Simulation summary

Formula, Space group, Functional, Remark, Mixing enthalpy with respect to Cm In₂Al₅GaTe₄S₄ and Cm In₂Al₅GaSe₄S₄ [meV/atom]
GaAl₅In₂Te₃SeS₄, Cm, TM, doubtful: it includes the strain energy of another functional's geometry, 5.256
GaAl₅In₂Te₂Se₂S₄, Cm, PBEsol+D3(BJ), doubtful: it includes the strain energy of another functional's geometry, 0.941